Calculations on an ordered monolayer of the carboxylic acid C9H18O2 (R-COOH → RCOO* + ½ H2, R = octyl) on bare Rh(111) (4.6 molecules per nm², 2 per cell) with rev-vdW-DF2 yield a number of gauche defects in the tails of 0 per cell, an average number of bonds to the surface of 2 per molecule and an average O(molecule)–Rh(surface) bond distance of 2.08 Å.
With r²SCAN+rVV10, we obtain for the etch step HBr(g) → Br (on 1 Ti) + H (on 1 O), with the surface's Ti-O parted (HBr splitting its H-Br bond, starting over Ti and O) on adsorbate-free anatase TiO2(001) (1.28 nm² supercell) (remark: the surface is metastable, as it has a lower form) a zero-point vibrational energy correction to the reaction energy, separated reactants to product of 0.13 eV.
With HSE06-D3(BJ) on r²SCAN+rVV10 geometries, we obtain for one Se atom on free-standing graphene with a divacancy rebuilt as three pentagons and three heptagons (remark: barely checked against measurements) an adsorption energy at the most favorable site (isolated-atom reference, positive if exothermic) of 1.33 eV.
With r²SCAN+rVV10 on rev-vdW-DF2 geometries, we obtain for an ordered monolayer of the sulfonic acid C12H26O3S (R-SO3H → RSO3* + H*, R = dodecyl, H* on a surface anion) on bare (110) surface of RuO2 (grafting density 5.1 molecules/nm², 2 per simulation cell) (remark: this kind of calculation missed its lab check; r2SCAN+rVV10's magnetism here may be an artefact; such changes were mostly too negative; not every molecule is bonded to the surface; protons moved, so the layer isn't quite the equation's product; without spin, though the layer may be magnetic) a coating-induced work function change of -0.88 eV.
With r²SCAN, we obtain for a Ga atom (bonded to 4 O; 3.32 Å from the defect) at an O vacancy (charge +2; the missing O was bonded to 3 Ga; nearest metals Ga at 1.7 Å, Ga at 2.0 Å, Ga at 2.8 Å, Ga at 3.3 Å and Ga at 3.3 Å) in amorphous form of Ga2O3 (remark: such values missed their lab check; a learned potential made the glass; includes a lasting rearrangement of the glass) a ⁷¹Ga C_Q of 11.5 MHz and an electric field gradient asymmetry parameter of 0.72.
With rev-vdW-DF2, we obtain for an ordered monolayer of the aminosilane C12H29NSi (O-H* + R-SiMe2(NMe2) → O-SiMe2R* + HNMe2, R = octyl) on Si(111), with one OH on each top Si atom (remark: not checked against measurements; a small difference, which magnifies errors) a differential reaction energy per molecule from 2.23 to 2.61 molecules/nm² (negative = favorable) of -1.3 eV.
Calculations on the P-4m2 phase of InAlP2 with zinc substituted for 3.12% of its aluminum atoms (3.4×10²⁰ dopants per cm³) (chemically ordered alloy, periodic neutral impurities, r2SCAN lattice of the undoped host, spin-orbit coupling neglected) with LAK on r²SCAN geometries (remark: the same calculation in HSE06 missed its lab check) yield a calculated Δ(E_C − E_V) on doping for the host-like band edges of -0.028 eV.
With r²SCAN+rVV10//rev-vdW-DF2, we obtain for Si2Cl6 adsorbed on the Si-terminated NbSi2(10-12) surface precovered with 3.9 Si atoms/nm² (supercell area of 1.53 nm²) (remark: the same calculation in rev-vdW-DF2 missed its lab check on clean surfaces; the search may have missed a lower arrangement of the layer) an adsorption energy E_ads (negative = bound) of -0.62 eV and a shift in adsorption energy vs. the clean surface (positive if weaker) of -0.07 eV.